DFT results

Compound & System & Method & Remark & Result \\
\hline
NH$_{2}$ on α-quartz SiO$_{2}$(10$\bar{1}$0) bearing 7.6 vicinal silanols per nm² & 0.76 intact molecules per nm² & rev-vdW-DF2//r2SCAN+rVV10 & the same calculation in r2SCAN+rVV10 missed its lab check & adsorption energy, negative when adsorption is favourable -0.53 eV \\
RuF5 adsorbed on Ru(0001) precovered with 7.9 NH per nm² & 1.02 nm² cell & optB88-vdW//rev-vdW-DF2 & the same calculation in rev-vdW-DF2 missed its lab check on clean surfaces; the layer rearranges into a higher form than its reference, and a lower one may exist & surface binding energy of the adsorbate, E$_{b}$ (negative if bound) -4.30 eV; adsorption energy difference from the bare surface (positive if weaker) 0.21 eV \\
Rh(hfac)(CO)2 adsorbed on Rh(111) precovered with 7.6 O per nm² & 1.57 nm² cell, hfac: hexafluoroacetylacetonate & RPBE//rev-vdW-DF2 & the same calculation in rev-vdW-DF2 missed its lab check on clean surfaces; the layer rearranges into a higher form than its reference, and a lower one may exist; the layer has a lower arrangement that the search missed; the search may have missed a lower arrangement of the layer & surface binding energy of the adsorbate, E$_{b}$ (negative if bound) 0.38 eV; adsorption energy difference from the bare surface (positive if weaker) 0.78 eV \\
SiMe3(NMe2) adsorbed on bare Ge(111), with adatoms and rest atoms (2×2) & 0.60 intact molecules per nm² & ωB97M-V//r2SCAN+rVV10 & the same calculation in r2SCAN+rVV10 missed its lab check & adsorption energy, negative when adsorption is favourable -1.13 eV \\